Computed values

| formula | space group | case | method | remark | result |
|---|---|---|---|---|---|
| bare C54-TiSi2(001) | - | O atom (bonded to C, and to Si and Ti of the surface) of intact adsorbed HCOOH, coverage 0.64 per nm² | RPBE ΔSCF on r2SCAN+rVV10 geometries | its lab check passed, but had no case like this; the thin slab distorts; the surface is metastable, as it has a lower form | O 1s BE (vs. EF, one-point calibration to experiment) 532.08 eV |
| hydroxylated (111) surface of MgO with a bridging OH coverage of 13.1 nm⁻² | - | C atom (in C2H5S, which has no bond to the surface; bonded to 2 H, C and S) of the adsorbed product of the step OH* + EtSH → SEt* + H2O, 1.09 nm⁻² coverage | r2SCAN on r2SCAN+rVV10 geometries | the product may have lower forms | ground-state q_Bader(C) -0.03 e; Bader atomic charge q(C) in the core-hole final state, hole charge counted -1.05 e; increase in the adsorbate's Bader electron population with the core hole (an overestimate of the charge transfer) 0.15 |
| Pca2_1 Hf₀.₅Zr₀.₅O₂ (001) slab in vacuum (4 cation layers) | - | polar along c, alternating Hf/Zr cation planes, 26 Å² surface cell with 2 O per face exchanged for 2 F each, faces named after the polarization direction as cut | r2SCAN on r2SCAN+rVV10 geometries | not checked against measurements | E_rel of the parent crystal (reference: bulk monoclinic P21/c) 55.3 meV per cation |
| diffusion of the interstitial N along the Σ5 (310)[001] symmetric tilt grain boundary in CsCl-type IrAl | - | - | r2SCAN meta-GGA | not checked against measurements | migration activation energy Ea,m parallel to [001] 0.61 eV; migration activation energy Ea,m parallel to [1-30] 3.31 eV; minimum migration barrier over directions, relative to the bulk value 0.13 eV; migration barrier in the easiest direction minus the bulk's, plus the segregation energy -2.84 eV |
| TaP (tantalum phosphide) | I4₁md | isolated [100] wire in vacuum, 1.2 nm in diameter,, 24-atom Ta₁₂P₁₂ repeat unit | PBEsol on rescaled r2SCAN geometries | functionals differ widely on its moments; another spin state competes | density of states at the Fermi level 0.637 states/(eV atom) |
| gas-phase reaction BH3(thf) → BH3 + THF | - | thf: tetrahydrofuran | a collision-limit estimate on ωB97M(2)//PBE0-D3(BJ) | not checked against measurements | log10 of the upper limit to the high-pressure-limit rate constant (s⁻¹) at 200 °C 8.0; log10 of the upper limit to the high-pressure-limit rate constant (s⁻¹) at 300 °C 9.6; log10 of the upper limit to the high-pressure-limit rate constant (s⁻¹) at 400 °C 10.8 |
| 4H-silicon carbide | - | carbon on the silicon site neighboring interstitial oxygen, 4H polytype, charge 0, C1 symmetry, local vibrational mode: the 2nd highest of 6 | PBEsol at r2SCAN's lattice | may lie within the host's longitudinal optical band | ν_harm 994 cm^-1 |
| Si2N2O | Cmc21 | N on O's site, in its lowest form at each charge | HSE06 hybrid DFT | the supercell may bias an open shell's anisotropy; not checked against measurements | rate of change of the formation energy with equibiaxial tensile strain in (001), charge +1, Fermi level at the top of the valence band -34 meV/%; strain derivative of the defect formation energy under uniaxial tension along [100], charge state +1, Fermi level at the VBM 11 meV/% |